Simulation summary

Calculations on Ir replacing Zr in monoclinic ZrO2 (charge -1, atom: Zr with 7 O at 2.05 to 2.31 Å, 3.7 Å from the defect) with HSE06 ΔSCF on r²SCAN geometries (remark: such values missed their lab check, which had only other elements) yield a Zr 3d binding energy shift with respect to the pristine bulk of -0.43 eV. With r²SCAN ΔSCF, we obtain for Pt replacing Hf in HfZrO4 [Pc, no. 7] (polar orthorhombic phase, Hf and Zr in alternate (001) planes, charge -2, atom: Zr with 7 O at 2.04 to 2.33 Å and 1 Pt at 2.86 Å, 2.9 Å from the defect) (remark: such values missed their lab check, which had only other elements) a Zr 3d binding energy shift with respect to the pristine bulk of -0.35 eV, an initial-state contribution to the Zr 3d core-level shift relative to the perfect crystal of -0.21 eV and a core-hole screening component of the zirconium 3d XPS chemical shift vs. the defect-free crystal of -0.14 eV. With HSE06 ΔSCF, we obtain for a Zr atom (bonded to 7 O at 2.06 to 2.39 Å and 1 H at 2.15 Å; bonded to the added H; 6.1 Å into the orthorhombic Hf0.5Zr0.5O2 from the interface) at interstitial H (charge -1; 4.1 Å into the orthorhombic Hf0.5Zr0.5O2 from the interface) in a stack of o-Hf0.5Zr0.5O2(100) on a-SiO2 (remark: atoms' shifts narrowly missed their lab check; one small model of the interface; the alloy is an ordered stand-in) a core-level Zr 3d binding-energy shift (relative to the mean line inside the orthorhombic Hf0.5Zr0.5O2 without the defect) of -0.16 eV. Calculations on a Zr atom (bonded to 5 O at 1.99 to 2.32 Å; 2.3 Å from the defect's centre; 2.0 Å into the amorphous ZrO2 from the interface) at an O vacancy (charge +2; 3.1 Å into the amorphous ZrO2 from the interface) in a stack of amorphous ZrO2/amorphous Al2O3 heterostructure with HSE06 ΔSCF (remark: atoms' shifts narrowly missed their lab check; one small model of the interface; includes a wider rearrangement of the stack) yield a Zr 3d core-level shift relative to the same atom in the defect-free structure of 0.79 eV. With HSE06 ΔSCF on r²SCAN geometries, we obtain for a vacancy of O in ZrSiO4 [I41/amd] (charge +2, atom: Zr with 7 O at 2.01 to 2.29 Å, 2.3 Å from the defect) (remark: such values missed their lab check, which had only other elements) a Zr 3d binding energy shift with respect to the pristine bulk of 0.77 eV. Calculations on a Zr atom (bonded to 6 O at 1.97 to 2.21 Å; 4.9 Å into the amorphous Hf0.5Zr0.5O2 from the SiO2/Hf0.5Zr0.5O2 interface nearest the channel's upper face) in a stack of Si(001)/SiO2/Hf0.5Zr0.5O2 stack with PBEsol ΔSCF on HSE06 geometries (remark: atoms' shifts narrowly missed their lab check; one small model of the interface; a final state kept from drawing electrons into an empty level) yield a Zr 3d CLS vs. mean BE inside a-Hf0.5Zr0.5O2 of -0.03 eV, an initial-state contribution to the Zr 3d core-level shift relative to the mean line inside the amorphous Hf0.5Zr0.5O2 of 0.00 eV and a core-hole screening contribution to the Zr 3d shift with respect to the average line in the interior of the amorphous Hf0.5Zr0.5O2 of -0.03 eV. With r²SCAN ΔSCF, we obtain for a Zr atom (bonded to 6 O at 2.05 to 2.15 Å; 3.5 Å from the defect's centre; 3.4 Å into the monoclinic ZrO2(010) from the electrode's outer plane) at La on Zr's site (2.8 Å into the monoclinic ZrO2(010) from the electrode's outer plane) in a stack of monoclinic ZrO2(010) between TiN(001) electrodes with 5.5 more O per nm² (remark: atoms' shifts narrowly missed their lab check; one small model of the interface; includes a wider rearrangement of the stack; without the defect, a final state screened by an electron from the metal, up to 1 eV under the poorly screened one; a final state screened by an electron from the metal, up to 1 eV under the poorly screened one) a Zr 3d core-level shift relative to the same atom in the defect-free structure of -0.22 eV. With r²SCAN ΔSCF, we obtain for a B–Zr defect pair (B_Si–Zr_Si) in α-quartz SiO2 [P3221, no. 154] (charge -1, atom: Zr with 4 O at 1.89 to 1.97 Å, part of the defect) (remark: such values missed their lab check, which had only other elements) a Zr 3d XPS chemical shift vs. Zr on the Si site (q = 0) of -1.19 eV, a Zr 3d initial-state CLS vs. Zr_Si (q = 0) of -1.15 eV and a final-state contribution to the Zr 3d core-level shift relative to Zr on the Si site in charge state 0 of -0.04 eV. Calculations on a Zr atom (bonded to 7 O at 2.08 to 2.25 Å and 1 H at 2.38 Å; bonded to the added H; 2.7 Å into the orthorhombic Hf0.5Zr0.5O2 from the electrode's outer plane that the polarization points towards) at interstitial H (0.4 Å outside the electrode's outer plane that the polarization points towards) in a stack of orthorhombic Hf0.5Zr0.5O2 sandwiched between W(001) electrodes with 6.0 additional O atoms/nm² with r²SCAN ΔSCF (remark: atoms' shifts narrowly missed their lab check; one small model of the interface; the stack has a lower, rebuilt form; without the defect, a final state screened by an electron from the metal, up to 1 eV under the poorly screened one; a final state screened by an electron from the metal, up to 1 eV under the poorly screened one) yield a Zr 3d core-level shift relative to the same atom in the defect-free structure of 0.27 eV. With r²SCAN ΔSCF on HSE06 geometries, we obtain for a Zr atom (bonded to 6 O at 2.01 to 2.16 Å; 1.6 Å into the orthorhombic Hf0.5Zr0.5O2 from the interface) in a stack of orthorhombic Hf0.5Zr0.5O2(100) on amorphous Al2O3 (remark: atoms' shifts narrowly missed their lab check; one small model of the interface; the alloy is an ordered stand-in) a Zr 3d binding energy shift with respect to the average peak position within the orthorhombic Hf0.5Zr0.5O2 of -0.19 eV.